compound & space group & system & functional & remark & result \\
\hline
AlSb & F-43m & in tension along [110], other stresses relaxed & RPBE & - & σ_true (tension, ε = 15%) 7.79 GPa; σ_true (tension, ε = 17.5%) 8.48 GPa; σ_true (tension, ε = 20%) 9.00 GPa; σ_true (tension, ε = 22.5%) 9.23 GPa; σ_true (tension, ε = 25%) 9.18 GPa; σ_true (tension, ε = 27.5%) 9.10 GPa \\
Ni2Al3 & P-3m1 & vacancy-mediated migration of Re, on Ni's site, paired with a vacancy of Ni & DFT (r2SCAN) & this method missed its lab check & activation energy of diffusion at a fixed vacancy concentration 2.28 eV \\
monoclinic zirconium oxide & - & (C_O + Nb_Zr) complex, charge 0, spin 1/2, on the O site with 4 Zr at a mean 2.21 Å, about C1 symmetry, nucleus: O with 3 Zr at 2.15 to 2.27 Å and 1 Nb at 2.23 Å, 2.54 Å from the atom with the most spin & hybrid DFT (HSE06) & this charge is never the stable one & ¹⁷O Fermi contact term -24.8 MHz; anisotropic ¹⁷O hyperfine coupling constant b (A∥ = a + 2b) -10.5 MHz; CQ(¹⁷O) -1.66 MHz; asymmetry parameter η 0.43; Voronoi spin population of the atom 0.064 electrons; integrated s spin density inside the atomic PAW sphere 0.003 electrons \\
interstitial molecular O2 in amorphous InGaZnO4 quenched at 270 K/ps & - & mean over sites beside voids & HSE06 + transition-state theory with r²SCAN prefactors & a learned potential made the glass; not checked against measurements; it may sooner change its charge at most sites; a lower hop is often missed; one hop doesn't show how mobile it is & log10 of the lowest-energy-barrier O2 hop rate per second at 100 °C (charge 0) -9.8; log10 of the lowest-energy-barrier O2 hop rate per second at 250 °C (charge 0) -3.6; log10 of the lowest-energy-barrier O2 hop rate per second at 400 °C (charge 0) -0.1 \\
zircon-type hafnium orthosilicate & - & (Al_Si + B_Si) complex, charge -1, spin 1/2, about Cs symmetry, nucleus: Hf with 8 O at 2.08 to 2.36 Å, 2.36 Å from the atom with the most spin & DD-PBE0 on HSE06 geometries & - & Voronoi spin population of the atom -0.009 electrons \\
hafnium disilicide & Cmcm & isolated [100] wire in vacuum, 0.92 nm in diameter,, 15 atoms per repeat, as Hf5Si10 & RPBE on rescaled r²SCAN geometries & not checked against measurements; partly reconstructed from the ideal cut & excess energy with respect to bulk at 0 K 0.718 eV atom⁻¹; excess energy per unit nominal surface area at 0 K 1.60 J m⁻² \\
C & Fd-3m & Li on C's site, net spin 2 μB at charge -1 and 1 μB at charge -2 & HISS & such values missed their lab check & full width at half maximum of the emission band at 0 K for electron capture at charge -1 0.31 eV; FWHM at 0 K of the luminescence from hole capture by a centre of charge -2 0.29 eV \\
surface reaction MoF5* + Si* → MoF4* + SiF* on the Si-terminated Mo5Si3(110) surface & - & - & RPBE//rev-vdW-DF2 & this method puts whole depositions too far uphill & reaction energy for separately adsorbed reactants and products -0.80 eV \\